{"formula": "low-density a-InGaZnO4 model with ρ = 4.75 g·cm⁻³", "case": "In atom (neighbours O at 2.02, 2.06, 2.06 and 2.11 Å; nearest metal Zn at 3.26 Å; 4.72 Å from the defect) at an O vacancy holding one H (charge 0; as H on metal; the missing O was bonded to 2 In and 1 Ga; nearest metals Ga at 1.8 Å, In at 2.2 Å, In at 2.4 Å, Ga at 3.3 Å and Zn at 3.3 Å)", "xc": "DFT-r2SCAN", "remark": "a learned potential made the glass; it may ionize in a larger cell; this form is never the stable one in HSE06", "s-orbital spin population in the atom's PAW sphere [electrons]": 0.008, "α minus β p-electron population in the atom's PAW sphere [electrons]": 0.003, "d-projected spin population within the atomic PAW sphere [electrons]": 0.001}